Computed values

Formula; Case; Functional; Remark; ¹⁷O quadrupole coupling C_Q (eQV_zz/h) [MHz]
In-Ga-Zn oxide (amorphous, 10:1:1 metal atomic ratio); "O atom (bonded to 2 In, 1 Ga and 1 Zn; 3.58 Å from the defect) at an O vacancy holding one H (charge +1; as H on metal; the missing O was bonded to 2 In, 1 Ga and 1 Zn; nearest metals In at 2.1 Å, Zn at 2.2 Å, In at 2.2 Å, Ga at 2.4 Å and In at 3.6 Å)"; LAK on r2SCAN geometries; "such values missed their lab check; a learned potential made the glass"; 2.77
non-crystalline Ga₂O₃; O atom (bonded to 3 Ga at 1.86 to 1.95 Å) (the 2nd highest in coupling of 3 such), quenched structure 1, no defects; HSE06 on r2SCAN geometries; "such values missed their lab check; a learned potential made the glass"; 5.98